orthorhombic LiVO2(TeO3) in No. 19 was studied in r²SCAN, where its electrons per atom (filled shells, O 2p) equals 4.9 and its band centre from the valence band top (filled shells, O 2p) equals -2.43 eV.

monoclinic C5H7N3O3 in No. 14 was studied in r2SCAN+rVV10, where its electrons per atom (filled shells, N 2p) equals 2.9 and its band centre from the valence band top (filled shells, N 2p) equals -5.65 eV.

Within r2SCAN+rVV10, triclinic C15H10Br2N2O2 in No. 2 is found to have an electrons per atom (filled shells, N 2p) of 3.4, a band centre from the valence band top (filled shells, N 2p) of -4.11 eV, an electrons per atom (filled shells, Br 4p) of 5.0 and a band centre from the valence band top (filled shells, Br 4p) of -3.35 eV.

Within r2SCAN+U, monoclinic CuRu2O6 in No. 5 is found to have an electrons per atom (filled shells, Cu 3d) of 9.1, a band centre from the Fermi level (filled shells, Cu 3d) of -4.27 eV, an electrons per atom (filled shells, Ru 4d) of 5.7, a band centre from the Fermi level (filled shells, Ru 4d) of -4.46 eV, an electrons per atom (filled shells, O 2p) of 4.8 and a band centre from the Fermi level (filled shells, O 2p) of -4.24 eV.